Calculated properties

According to sX-LDA, ordered BiSbTe1.5S1.5 (Pm) has a computed bandgap of 0.34 eV. At the HSE level, In2Al5P5As2 (R3m) shows a computed bandgap of 1.77 eV.